Relaxed structures from a DFT study of the aqueous cleavage of the Sn-O bond of Sn(OH)3-OZn(OH)(H2O)2 (a cluster model of an oxide of In, Ga, Zn or Sn, such as IGZO or ITO) by HF2⁻; 3 further explicit waters

They can include metastable forms and fragments. Learned potentials proposed many of the starting structures.

An intermediate (2 F, 15 H, 10 O, 1 Sn and 1 Zn atoms, charge -1, singlet), relaxed in B3LYP-D4 in a continuum of water:
29
pbc="F F F"
O 0.187 3.175 -0.664
Zn 0.046 1.239 -0.732
O 1.861 0.94 -1.955
O -0.944 0.137 -2.189
O 0.775 -0.126 0.574
Sn 1.056 -2.173 0.153
O -0.451 -2.215 -1.272
O -0.326 -2.697 1.588
O 2.404 -1.533 -1.261
F 1.505 -4.122 -0.237
F 2.517 -2.205 1.571
O -2.166 -0.81 2.037
O -1.839 1.314 0.373
O -1.155 3.764 1.494
H 1.098 3.471 -0.796
H -2.079 -0.547 2.965
H 2.591 1.502 -1.654
H 2.478 -2.168 -1.991
H -0.802 -0.829 -1.889
H 2.143 -0.005 -1.75
H 0.117 -2.949 2.413
H -0.508 0.209 -3.052
H 0.283 -0.046 1.406
H -1.245 -2.651 -0.926
H -1.471 -1.516 1.899
H -1.952 0.554 1.002
H -1.788 2.128 0.925
H -1.76 4.494 1.298
H -0.575 3.664 0.672

An intermediate (2 F, 15 H, 10 O, 1 Sn and 1 Zn atoms, charge -1, singlet), relaxed in B3LYP-D4 in a continuum of water:
29
pbc="F F F"
O -1.052 2.627 0.269
Zn 0.693 1.457 -0.167
O 2.437 0.411 -0.742
O -0.092 1.176 -2.055
O 0.016 -0.003 1.033
Sn -1.656 -1.203 0.532
O -0.31 -2.776 0.651
O -2.676 0.604 0.501
O -1.337 -0.991 -1.525
F -2.034 -1.345 2.541
F 4.036 1.736 0.77
O -3.296 -2.377 0.147
O 1.918 2.938 0.517
O 2.088 -2.268 -0.41
H -1.758 1.907 0.374
H 3.176 0.755 -0.161
H 2.346 -0.567 -0.594
H -0.747 1.853 -2.285
H -0.622 0.303 -1.934
H -0.735 -3.617 0.424
H -3.378 0.588 -0.168
H -0.834 -1.747 -1.865
H -0.999 3.073 1.128
H -3.725 -2.622 0.981
H 0.749 -0.567 1.32
H 2.851 2.516 0.701
H 1.615 3.351 1.34
H 2.147 -2.718 -1.266
H 1.18 -2.494 -0.056

An intermediate (2 F, 15 H, 10 O, 1 Sn and 1 Zn atoms, charge -1, singlet), relaxed in B3LYP-D4 in a continuum of water:
29
pbc="F F F"
O 2.035 0.58 3.044
Zn 0.542 0.557 1.848
O 0.742 2.671 1.288
O 0.001 -1.547 1.964
O 0.723 0.189 -0.249
Sn -1.172 -0.296 -1.54
O 0.01 -1.66 -2.549
O -2.257 0.913 -0.264
O -1.539 -1.773 -0.16
F 1.46 2.322 -1.17
F -2.782 -0.693 -2.698
O -0.625 1.273 -2.712
O 2.152 -1.915 -0.978
O -1.448 0.969 2.166
H 2.16 -0.296 3.436
H -0.111 3.13 1.334
H 1.016 2.711 0.327
H -0.584 -1.71 1.16
H 0.775 -2.119 1.845
H 0.28 -1.293 -3.406
H -2.286 1.817 -0.615
H -1.403 -2.644 -0.565
H 1.409 -1.991 -1.641
H 0.105 1.769 -2.286
H 1.366 -0.566 -0.406
H 2.044 -2.671 -0.381
H -1.897 0.263 2.655
H 1.135 1.05 -0.672
H -1.848 0.958 1.224

The reactants' complex (2 F, 15 H, 10 O, 1 Sn and 1 Zn atoms, charge -1, singlet), relaxed in B3LYP-D4 in a continuum of water:
29
pbc="F F F"
O 1.056 2.388 -0.516
Zn -0.618 1.152 -0.985
O -0.165 -2.642 1.366
O 0.47 0.163 -2.433
O -0.32 0.216 0.768
Sn 1.365 -0.96 1.206
O 2.857 -2.3 1.589
O 1.09 -0.654 3.211
O 2.511 0.738 0.903
F -4.019 1.933 -1.432
F -2.324 -1.571 0.766
O 1.428 -1.543 -0.783
O -1.728 2.784 -1.478
O -2.364 -0.038 -1.355
H 1.539 2.707 -1.293
H -0.222 -2.976 2.276
H -1.103 -2.29 1.13
H 0.917 -0.568 -1.874
H -0.104 -0.298 -3.065
H 3.114 -2.256 2.523
H 0.369 -0.021 3.35
H 3.357 0.519 0.482
H 1.702 1.806 0.001
H 2.268 -1.979 -0.991
H -1.13 -0.324 0.92
H -1.595 3.549 -0.897
H -2.738 2.531 -1.448
H -3.138 0.595 -1.352
H -2.474 -0.664 -0.589
